Calculated properties

At the PBEsol (partly with r²SCAN force constants) + T-matrix and Boltzmann transport level, Cuᵢ in cubic diindium trioxide (charge +1, no free-carrier scattering) (remark: the same calculation in r2SCAN missed its lab check on dopants that give free carriers; the defect's scattering is probably a little low; rough, as it's largely extrapolated to long waves; rough, as an atom is too loosely held to be harmonic) shows a κ_lat(300 K) at a defect concentration of 1×10²¹ cm⁻³ of 2.88 W/(m K).